Computed values

At the PBE level, ordered GeSe0.5Te0.5 (space group R-3m) shows a lowest optical phonon frequency at Γ (imaginary shown as negative) of -106.8 cm-1.